trigonal Al3NSb2 (space group P3m1)
functional: DFT (PBE)
cell volume per atom: 23.0 Å^3/atom

trigonal Pt5Fe (space group P-3m1)
functional: DFT (PBEsol)
remark: doubtful: it includes the strain energy of another functional's geometry
formation energy from the elements: -0.05 eV atom⁻¹

Ga2Al3Sb5 (space group C2)
functional: HSE06@PBE
computed E_gap: 1.45 eV

monoclinic Sn3CuAu2 (space group C2/m), -3.6% biaxial strain in the (100) plane
functional: DFT (LDA)
computed E_gap: 0.00 eV

orthorhombic Sn2Mn2Fe (space group Pnma)
functional: DFT (PBE)
formation energy from the elements: 0.05 eV atom⁻¹

tetragonal Al3P2As (space group I-4m2)
functional: MACE-MPA-0 (machine-learned potential)
formation energy from the elements: -0.58 eV atom⁻¹

monoclinic B3As3N8 (space group Pm)
functional: PET-OMat-S (machine-learned potential)
cell volume per atom: 10.0 Å^3/atom

Sr2CuTlO5 (space group P4/mmm), on the lattice of Ba2CuTlO5
functional: AM05+U
computed E_gap: 0.00 eV